First-principles data

We ran transition-state theory on ωB97M-V//r2SCAN+rVV10 on the reaction O-H* + HfCl4 → O-HfCl3* + HCl at a full inhibitor layer of aniline (bound by aniline + NH2* → C6H6N* + NH3; 3.8 per nm²) on aminated m-HfO2(001) with 3.8 bridging NH2/nm² and 3.8 bridging OH/nm² (cell footprint 1.06 nm², gas pressure set to 10 Pa) (remark: not checked against measurements; from a constrained structure, not a true saddle; the slab has a lower form; the true top may be higher; with estimated vibrations) and found that its log10 k_fwd (k_fwd in s⁻¹, adsorbed reactant) at 250 °C is -10.3.